Calculated properties

* RbPaO3 (space group Pm-3m): DFT-r2SCAN theoretical density 7.19 g/cc, E_coh per atom 6.49 eV/atom
* TiRhTe (space group F-43m, cubic): DFT-PBE formation energy -0.54 eV/atom
* In3YCl6 (space group P21, monoclinic), gap: G0W0, wavelength: 589, thickness: 500: G₀W₀@r2SCAN one-shot GW gap Eg to which the spectrum is adjusted 4.72 eV
* GaCo2Ca2Si3 (space group Amm2, orthorhombic): DFT-r2SCAN bulk modulus K 97 GPa
* CoScC2 (space group Amm2, orthorhombic): DFT-r2SCAN G-modulus 103 GPa, Young's modulus E 263 GPa
* AgLi2O2 (space group Immm, orthorhombic): DFT-r2SCAN volume 11.1 Å³ per atom
* NiRb2P2 (space group Cmcm, orthorhombic), share: 13: HSE06 with 13% exact exchange band gap calculated using HSE06 with 13% Hartree–Fock exchange 1.23 eV
* CrSr3O5 (space group Pmmn, orthorhombic): r2SCAN+U formation energy -2.84 eV/atom